First-principles data

With optB86b-vdW on r²SCAN geometries, we obtain for Re on Si's site in NbSi2 (P6222) (remark: not checked against measurements) a solution energy of Re relative to bulk Re and bulk Si of 2.47 eV.

Calculations on SiH₃CH₃* dissociation to SiH₂CH₃* + H* on the (112) face of Si-terminated tetragonal MoSi₂ carrying 4.0 PF₃ per nm² (1.24 nm² cell) with rev-vdW-DF2 (remark: this method missed its lab check on clean surfaces' barriers; the surface itself rearranges; the layer rearranges into a lower form than its reference; the layer has a lower arrangement that the search missed; counts from the reactant's rearranged layer; the top may be too high, as its layer is in a higher form than the reactant's; the search may have missed a lower arrangement of the layer; only an estimate, as no saddle converged) yield an intrinsic activation energy of the surface step, from the adsorbed reactant of 0.97 eV.

Calculations on vanadium incorporated on the Mg sublattice in MgO (charge +1, spin 1, about D4h symmetry, nucleus: O with 1 V at 2.02 Å and 5 Mg at 2.13 to 2.21 Å, 2.02 Å from the atom with the most spin, mean of 4 alike) with PBEsol on HSE06 geometries yield an isotropic hyperfine parameter a for ¹⁷O of 1.65 MHz, an anisotropic part b of the ¹⁷O hyperfine interaction (A∥ = a_iso + 2b) of -2.60 MHz and an integrated spin magnetization in the atom's Voronoi volume of 0.020 electrons.

With LAK on r²SCAN geometries, we obtain for an O atom (bonded to 1 In, 1 Ga and 1 Zn; to 1 In, 1 Ga and 2 Zn without the defect; 2.65 Å from the defect) at two interstitial H from a split H2 (charge 0; as one H on metal and a hydroxyl; the metals nearest to either H are Zn at 1.6 Å, Zn at 1.9 Å, Ga at 2.3 Å, Zn at 2.5 Å and In at 2.7 Å) in a-In–Ga–Zn–O with cation ratio In:Ga:Zn = 3:1:2 (remark: such values missed their lab check; a learned potential made the glass; includes a lasting rearrangement of the glass) a ¹⁷O C_Q of 4.91 MHz.

With HSE06, we obtain for a Ga antisite on the As site neighboring an As monovacancy (GaAs–VAs) in GaAs (net spin 0 μB at charge +1 and 1 μB at charge 0, in a metastable form at charge 0) (remark: from an extrapolated curve; such barriers missed their lab check, and real ones can be far lower) a classical barrier for electron capture at charge state +1 (configuration-coordinate diagram) of 0.01 eV.

Calculations on BH₃(ads) → BH₂(ads) + H(ads) on acetylacetonate-covered Ru(10-15) (1.8 ligands/nm²) (1.69 nm² cell, acac: acetylacetonate) with rev-vdW-DF2 (remark: this method missed its lab check on clean surfaces' barriers; the barrier may be too high, as the path starts above the reactants' lowest state; the clean surface's cell may differ in width) yield an ETS(covered) − ETS(clean), both relative to the gas phase of 0.32 eV.

Calculations on antipolar orthorhombic (Pbca) Hf0.5Zr0.5O2 with Y on 12.5% of the cation sites and Mo on 6.25% of the cation sites (stress-free, one quasi-random Hf13Zr13Y4Mo2O64 cell) with r²SCAN+rVV10 yield an effective coordination number around Y of 6.8, a mean interatomic distance from Y to its bonded neighbors of 2.266 Å, an effective coordination number around Hf of 6.7, a mean interatomic distance from Hf to its bonded neighbors of 2.135 Å, an effective coordination number around Zr of 6.7 and a mean interatomic distance from Zr to its bonded neighbors of 2.145 Å.

Calculations on Al on Hf's site next to Ta on Hf's site in HfZrO4 (Pc) (polar orthorhombic phase, Hf and Zr in alternate (001) planes, charge -1, spin 1/2, about C1 symmetry, nucleus: O with 1 Ta at 2.04 Å, 1 Zr at 2.12 Å and 1 Hf at 2.16 Å, 2.04 Å from the atom with the most spin) with r²SCAN on HSE06 geometries (remark: in a test radical the isotropic part was over 25% off the all-electron value) yield an isotropic hyperfine parameter a for ¹⁷O of 0.02 MHz and an anisotropic part b of the ¹⁷O hyperfine interaction (A∥ = a_iso + 2b) of -3.03 MHz.

Calculations on gaseous PS2 (name: phosphorus disulfide) with binary-encounter-Bethe (BEB) theory on G0W0 levels//ωB97X-D3(BJ) (remark: not checked against measurements) yield an electron ionization (EI) cross-section peak energy of 59 eV.

Calculations on 1H-MoS₂ monolayer (free-standing) with one upper-face S replaced by O, plus one P atom (where it lands from above) with rev-vdW-DF2 on r²SCAN+rVV10 geometries (remark: bonds of the sheet break open) yield a net spin magnetic moment μs of 1 μ_B.

Calculations on SiMe3(NMe2) adsorbed on fluorinated hexagonal La2O3(0001), with 15.0 F per nm² (coverage 0.83 per nm², intact) with r²SCAN+rVV10 (remark: one of several forms of this termination; the surface is metastable, as it has a lower form) yield a distortion energy of the surface on adsorption of 0.14 eV, a deformation energy of the adsorbate of 0.19 eV, an adsorbate-slab interaction energy, excluding deformation energies of -1.52 eV and a nonlocal vdW term of the adsorption energy of -0.48 eV.

Calculations on the etch step (*Ge)SiH3 + HF(g) + H2O(g) → *GeH + H2O(g) + SiH3F(g) (HF breaking the last Si-Ge back bond, with H2O as the proton's relay) on slab of Ge(111) whose top-layer atoms are each capped with one H (1.25 nm² cell) with r²SCAN+rVV10 (remark: its k-points omit Γ, so the gap may be too wide) yield a vacuum-aligned HOMO level of the starting slab of -4.67 eV, a LUMO level of the slab before the etch step (E_vac = 0) of -3.19 eV, a slab HOMO energy vs. vacuum after reaction, with any gas-phase product removed of -4.69 eV and a position of the slab's lowest empty electronic level after the step and loss of any gaseous product (vacuum level set to zero) of -3.20 eV.

Calculations on an O atom (bonded to 2 In and 1 Ga; to 2 In, 1 Ga and 1 Zn without the defect; 3.08 Å from the defect) at an O vacancy with one H 2.6 Å away (charge -1; as H on metal; the missing O was bonded to 3 In; the metals nearest to the vacant site are In at 1.9 Å, In at 2.2 Å, In at 2.3 Å, In at 2.9 Å and Zn at 3.2 Å) in a-In–Ga–Zn–O with cation ratio In:Ga:Zn = 10:1:1 with r²SCAN (remark: not checked against measurements; a learned potential made the glass; it may ionize in a larger cell; metals trap two of the electrons, and in HSE06 such forms are almost never as stable as charge +1; without the cell's charged background, about 0.2 eV higher per unit of positive charge; with the core hole its sign may differ) yield an initial-state O 1s core-level binding energy shift relative to the O average in the defect-free film of -0.06 eV and an initial-state ΔBE(O 1s) vs. the same atom without the defect of 0.18 eV.

With HSE06+D3(BJ)//r²SCAN+rVV10, we obtain for the Co_4 cluster on α-cristobalite SiO₂(101) (4.9 NH₂/nm²) (unreacted with the surface) (remark: the same calculation in r2SCAN+rVV10 missed its lab check; may include a change of the surface itself; rests on an intact structure that is metastable against reacting with the surface; the surface is metastable, as it has a lower form; the flat form isn't level) an energy of the heaped or upright form relative to the flat-lying form of -1.13 eV.

With DD-PBE0 on HSE06 geometries, we obtain for Cl incorporated on the O sublattice neighboring Ta incorporated on the Zr sublattice (ClO–TaZr) in monoclinic ZrO₂ (P2₁/c) (charge +1, spin 1/2, on the O site with 3 Zr at a mean 2.09 Å, about C1 symmetry) a spin population summed over all Cl atoms of 0.03 electrons, a spin population summed over all O atoms of 0.25 electrons, a spin population summed over all Ta atoms of 0.62 electrons and a spin population summed over all Zr atoms of 0.10 electrons.

With LAK on r²SCAN geometries, we obtain for an In atom (bonded to 6 O; 3.93 Å from the defect) at interstitial H (charge -1; as H on metal; nearest metals Zn at 1.7 Å, In at 1.9 Å, Zn at 2.9 Å, Zn at 3.4 Å and Ga at 3.5 Å) in a-In–Ga–Zn–O with cation ratio In:Ga:Zn = 2:1:3 (remark: such values missed their lab check, which had only other elements; a learned potential made the glass; usually not the lowest form at this charge; includes a lasting rearrangement of the glass) a ¹¹⁵In C_Q of 193 MHz.

Calculations on AlH3(N(CH3)3) adsorbed on Ir(111) precovered with 1.9 hfac per nm² (1.61 nm² cell, hfac: hexafluoroacetylacetonate) with RPBE//rev-vdW-DF2 (remark: a rough estimate, and no saddle) yield an E_pen through the adlayer (relative to the gas phase) of 0.79 eV.

Calculations on atomic Cl adsorbed on Rh(100) with detailed balance with unit sticking on r²SCAN+rVV10//rev-vdW-DF2 (remark: the same calculation in rev-vdW-DF2 missed its lab check on binding energies) yield a log10 k_des(200 °C) in s⁻¹ of -28.7, a log10 k_des(300 °C) in s⁻¹ of -21.2 and a log10 k_des(400 °C) in s⁻¹ of -15.9.

Calculations on the reaction Sn(N2H4)* + N2H4(g) → Sn(N2H4)2* at a top Sn atom (originally bonded to 5 O and 1 F) on fluorinated rutile SnO2(110), with 9.3 F per nm² (1.29 nm² cell) with HSE06-D3(BJ)//r²SCAN+rVV10 (remark: not checked against measurements; a state may be metastable; sensitive to the slab's thickness) yield a ligand uptake energy (negative = exothermic) of 0.53 eV.

Calculations on the N-decorated V_S near the interface between amorphous SiO₂ and monolayer MoS₂ (1.5 Å into the monolayer MoS2 from interface 1) with TASK (remark: one site in one model; the same calculation in HSE06 missed its lab check) yield an ε(+1/0) − E_VBM (monolayer MoS₂) of 0.15 eV and an ε(0/-1) − E_VBM (monolayer MoS₂) of 0.61 eV.

With r²SCAN+rVV10, we obtain for a surface Ta atom (bonded to 2 H and 10 Ta, and to 2 C of the adsorbate; 0.2 Å above the adsorbate-free surface's top heavy atom) beside reacted MgCp2 (split into C10H8Mg (on Ta) and 2 × H (on Ta)) on clean Ta(110) surface (coverage 0.81 per nm²) (remark: other products may be lower) a min. Ta-H bond distance of 1.99 Å, a longest Ta–H bond of 2.00 Å, a length of the shortest tantalum–tantalum bond of 2.85 Å, a Ta-Ta bond length (max) of 3.36 Å and a Ta–C bond length to the adsorbate of 2.52 Å.

With HSE06, we obtain for C incorporated on the N sublattice neighboring C incorporated on the N sublattice (CN–CN) in AlN (charge +3, spin 1/2, about Cs symmetry, nucleus: N with 5 Al at 1.87 to 2.19 Å, 4.34 Å from the atom with the most spin) a site-projected net spin of p character (PAW sphere) of 0.010 electrons.

With RPBE//rev-vdW-DF2, we obtain for SiH₂I at Ni-terminated Ni₂Si(100) (δ phase, b < a < c axis convention) precovered by 13.4 Si per nm² (1.05 nm² cell) (remark: the same calculation in rev-vdW-DF2 missed its lab check on clean surfaces; the surface itself rearranges) an energy of formation from SiH₄(g), HI(g) and H₂(g) of -1.13 eV.

Calculations on N on O's site in HfO2 (Pca21) (on the O site with 3 Hf neighbours at a mean 2.10 Å, net spin 0 μB at charge +1 and 1 μB at charge 0) with DD-r²SCAN (remark: a lower electronic state was found; the carrier changes its orbital on the way; one vibration describes it poorly; from an extrapolated curve; such barriers missed their lab check, and real ones can be far lower) yield a classical barrier for electron capture at charge state +1 (configuration-coordinate diagram) of 0.00 eV.

Calculations on a bilayer of GaSe-type GaInTe2 (Te-Ga-In-Te from the bottom) in AbbA CbbC stacking (sites lettered from the bottom, anions in capitals) with rev-vdW-DF2 (remark: not checked against measurements) yield a calculated electronic band gap of 0.73 eV.

Calculations on the reaction Ru(acac)3* → Ru(acac)2* + acac* on Al-terminated RuAl(100) precovered with 11.2 H per nm² (1.61 nm² cell, acac: acetylacetonate) with r²SCAN+rVV10//rev-vdW-DF2 (remark: the same calculation in rev-vdW-DF2 missed its lab check on clean surfaces' barriers; the clean surface's value is doubtful) yield an ETS(covered) − ETS(clean), both relative to the gas phase of -1.35 eV.

With binary-encounter-Bethe (BEB) theory on G0W0 levels//ωB97X-D3(BJ), we obtain for gaseous SF3 (name: sulfur trifluoride) (remark: this method missed its lab check) a total electron ionization (EI) cross-section maximum of 6.53 Å².

With rev-vdW-DF2, we obtain for SiH₂I_ad on the Si termination of tetragonal WSi₂(112) already bearing Cl adatoms at an areal density of 8.0 nm⁻² (1.24 nm² cell) (remark: the surface itself rearranges; the layer rearranges into a higher form than its reference, and a lower one may exist; the layer has a lower arrangement that the search missed; may include a further rebuilding of the surface) a q_ads (Bader) of 0.13 e, a change in surface work function after adsorption of -0.21 eV and a harmonic ν_max of the adsorbate of 2164 cm⁻¹.

With rev-vdW-DF2, we obtain for C₂H₆ on η2-CuAl(001) with mixed Al/Cu termination (cell axes ordered b < c < a) a ΔZPE of adsorption of 0.01 eV, a q_ads (Bader) of -0.06 e, a Δφ on adsorption at 1.23 nm² per adsorbate of -0.12 eV and a harmonic ν_max of the adsorbate of 3007 cm⁻¹.

With LAK on r²SCAN geometries, we obtain for an O atom (neighbours Ga at 1.84 Å (which has 4 O), Ga at 1.85 Å (4 O), Ga at 2.09 Å (4 O); 2.84 Å from the defect) at an O vacancy with one H 2.5 Å away (charge 0; as H on metal; the missing O was bonded to 3 Ga; the metals nearest to the vacant site are Ga at 1.8 Å, Ga at 1.8 Å, Ga at 2.5 Å, Ga at 3.1 Å and Ga at 3.4 Å) in amorphous Ga2O3 (remark: not checked against measurements; a learned potential made the glass; this form is never the stable one in HSE06) an isotropic ¹⁷O hyperfine constant a_iso of -94.0 MHz, an oxygen-17 principal hyperfine parameter A of smallest magnitude of -84.0 MHz, an intermediate-magnitude principal component of the oxygen-17 hyperfine interaction of -84.0 MHz and a largest-magnitude principal value of the ¹⁷O hyperfine tensor of -115 MHz.

With rev-vdW-DF2, we obtain for Al(CH₃)I* dissociation to Al(CH₃)* + I* at the (111) surface of copper (remark: this method puts whole depositions too far uphill; a bond is so stretched that an adsorbate may be little more than its pieces) an energy of reaction with all species adsorbed separately of -0.03 eV.

With r²SCAN, we obtain for an O atom (bonded to 1 Ga and 3 Zn; 2.97 Å from the defect) at an O vacancy (charge +2; the missing O was bonded to 1 Ga and 2 Zn; nearest metals Zn at 1.8 Å, Ga at 1.9 Å, Zn at 2.2 Å, Ga at 3.1 Å and Zn at 3.4 Å) in amorphous Ga-Zn mixed oxide with a molar Ga-to-Zn ratio of 1:2 (remark: such values missed their lab check; a learned potential made the glass; includes a lasting rearrangement of the glass) a ¹⁷O C_Q of 2.66 MHz and a ηQ of 0.49.